DFT results

Crystal	System	Theory	Remark	Stable charge state q at E$_{F}$ = E$_{V}$ (amorphous InGaZnO$_{4}$) [e]	q(E$_{F}$ = E$_{CBM}$), a-InGaZnO$_{4}$ [e]
O vacancy in the vicinity of the a-InGaZnO$_{4}$/a-SiO$_{2}$ interface (model no. 2)	d$_{int}$ = 1.7 Å (in a-SiO$_{2}$, from interface #1)	HISS	one site in one model; shallow levels aren't counted; includes a wider rearrangement of the stack	2	0.00